Crystal, Space group, Case, Theory, Remark, Result
Co2Fe2Mn, Fmmm, -, MACE-MPA-0 (machine-learned potential), -, formation energy 0.1 eV/atom
NbWMo14, P4/mmm, "neutral Mo vacancy (site 5 of 5), 32-atom cell", HSE, -, density of states within about 0.4 eV of the Fermi level 0.441 states/eV per atom
(110)-oriented Al4NiIr2Ru surface, P4mm, 8.4 Å film, GGA-PBEsol, -, work function 5.0 eV
CoTeMoO6, -, "neutral Mo vacancy in a sheet, 36-atom cell", HISS, not the ground state; doubtful, electron affinity 4.6 eV
BiLiNa2O4, Fmmm, -, mBJ, -, onset of strong absorption (10 per μm) 3.059 eV; reflectance at 589 nm 11.22 %; refractive index at 589 nm 2.008; extinction coefficient at 589 nm 0.000; refractive index at 193 nm 1.660; extinction coefficient at 193 nm 0.870
Al8N2P4SbAs, Amm2, -, HSE, doubtful: it includes the strain energy of another functional's geometry, formation energy -0.6 eV/atom
BiCaTe2Br, C2/m, -, r²SCAN, -, computed band gap 1.6 eV
HgMgSe2, P1, "Au substituting for Hg (site 2 of 2), 12.5% Au", GGA-PBEsol, -, net spin moment of the cell 1 μB; largest spin moment on one atom 0.245 μB